Computed values

DFT (r2SCAN) run on MgBe2H6 (space group P2_1/c, #14) finished: magnetic moment = 0.00 μB/atom
r²SCAN+U run on TlFeO2 (space group P2_1, #4) finished: density = 6.78 g/cm³, energy above competing phases = 51 meV/atom
the learned potential PET-OMATPES, at its own relaxed structure and not DFT's run on CoZnPF (space group P2_1/m, #11) finished: volume in a learned potential, at its own relaxed structure = 12.50 Å³ per atom, formation energy in a learned potential, at its own relaxed structures = -1.165 eV per atom, energy above rivals in a learned potential, at its own relaxed structures = 72 meV per atom
DFT (r2SCAN) run on HfTi2Mn8Zn (space group Cm, #8) finished: bulk modulus = 70 GPa
DFT (r2SCAN) run on BaHfWO6 (space group Pna2_1, #33) finished: volume = 14.2 Å³/atom
r²SCAN+rVV10 run on Mo2Sb3P2 (space group P1, #1) finished: magnetic moment = 0.00 μB/atom
r²SCAN+rVV10 run on ZnRuF7 (space group Cmmm, #65) (remark: the magnetic order is undecided) finished: magnetic moment = 0.17 μB/atom
DFT (r2SCAN) run on LaYRhAl4Si2 (space group Amm2) finished: volume = 20.5 Å³/atom
DFT (r2SCAN) run on Ti2B (space group I4/mcm, #140) finished: shear modulus = 98.8 GPa, Young's modulus = 247 GPa
hybrid DFT (HSE06) run on AlVBO4 (space group Imma, #74) finished: calculated least direct gap = 3.27 eV
DFT (r2SCAN) run on W3Mn2C (space group P4132) finished: largest atomic moment = 3.27 μB, magnetisation = 0.00 T, size of the spin polarisation at Fermi level = 0.00 %, lead of parallel spins over the best other order = -124 meV per magnetic atom
DFT (r2SCAN) run on KFe4N4 (space group I4/m) finished: calculated least direct gap = 0.32 eV
r²SCAN+rVV10 run on LaSc2NbS6 (space group P-1, #2) finished: volume = 21.4 Å³/atom
a test of r²SCAN+U's magnetic order (no splitting calculated) run on MnSnO4 (space group I4_1md, #109) finished: mean altermagnetic splitting in HSE06 = 0.000 eV
DFT (r2SCAN) run on Ti8C (space group Fm-3m), (100) surface finished: surface energy = 1.78 J/m2
r²SCAN+rVV10 run on Y2MnTe4 (space group R-3m) finished: formation energy = -1.27 eV/atom
r²SCAN+rVV10 run on YSnVS5 (space group P4/nmm, #129) finished: magnetic moment = 0.00 μB/atom
DFT (r2SCAN) run on TiNbVIn (space group F-43m, #216) finished: formation energy = -0.15 eV/atom
DFT (r2SCAN) run on CrIr2Ag (space group P4/mmm, #123) finished: largest atomic moment = 3.13 μB, magnetisation = 0.37 T, size of the spin polarisation at Fermi level = 51 %, lead of parallel spins over the best other order = 61 meV per magnetic atom
r²SCAN+U run on Mn4B6O12Te (space group I-43m, #217) finished: largest atomic moment = 4.10 μB, magnetisation = 0.00 T, lead of parallel spins over the best other order = -18 meV per magnetic atom
hybrid DFT (HSE06) run on CuFe2Au2F14 (space group P-1, #2) finished: calculated band gap = 3.27 eV
r²SCAN+rVV10 run on PmP2O6Br (space group P2_1/c, #14) finished: formation energy = -2.65 eV/atom
r²SCAN+U+rVV10 run on MnWO4(SeO3) (space group P-3, #147) finished: volume = 12.0 Å³/atom
r²SCAN+D4 run on Li2AgBi (space group Pnma, #62) finished: shear modulus = 24 GPa, Young's modulus = 59 GPa
DFT (r2SCAN) run on (312)-oriented Nb6NiAl surface (space group Pm-3, #200) finished: work function = 3.78 eV
DFT (r2SCAN) run on Pa2Ti2Sn4O13 (space group P1, #1) finished: magnetic moment = 0.00 μB/atom
r²SCAN+rVV10 run on Cr2RuSb6 (space group Pmn2_1, #31) finished: magnetic moment = 0.00 μB/atom
r²SCAN+rVV10 run on Li2CdSnTe4 (space group Pmn21), (010) surface finished: surface energy = 0.24 J/m2
r²SCAN+rVV10 run on Ba2MgSe4 (space group C222), (111) surface finished: surface energy = 0.37 J/m2
r²SCAN, by a search for non-collinear orders run on Mn2CuGa (space group Fm-3m, #225) finished: net moment with spins free to turn = 4.83 μB per formula unit
DFT (r2SCAN) run on Mg5Ni2RuO8 (space group I4/mmm, #139) finished: magnetic moment = 0.00 μB/atom
DFT (r2SCAN) run on Mn2MoF7 (space group C2), (110) surface (remark: may be polar) finished: surface energy = 0.62 J/m2